Calculated properties

Q: What does a mean-field microkinetic model on RPBE//rev-vdW-DF2 (worse than guessing on published processes) give for thermal ALD Rh on Rh(111), pulse sequence [RhCl(PF₃)₂]2 → Zn(C₂H₅)₂ (doses: 10 Pa for 2 s then 100 Pa for 10 s, with 5 s purges) (remark: this model missed its lab check; saturation is unsure, as dense layers rebuild the surface; self-limited growth, with solid C favoured; may be a numerical spike)?
A: The net GPC (Rh, 200 °C) is 21 atoms/nm².

Q: What does a mean-field microkinetic model on r2SCAN+rVV10//rev-vdW-DF2 (worse than guessing on published processes) give for RhSi thermal ALD with sequential RhF₆, SiH₄ and H₂ pulses on Si-terminated RhSi(011) (MnP-type cell with b < a < c) (doses: 10 Pa for 2 s then 100 Pa for 10 s then 100 Pa for 10 s, with 5 s purges) (remark: this model missed its lab check; some by-products' volatility is assumed; saturation is unsure, as dense layers rebuild the surface; self-limited growth; the amount may depend on the film's assumed reach)?
A: The net GPC (Rh, 300 °C) is 12 atoms/nm², the net GPC (Si, 300 °C) is 16 atoms/nm², the net GPC (Rh, 400 °C) is 12 atoms/nm² and the net GPC (Si, 400 °C) is 16 atoms/nm².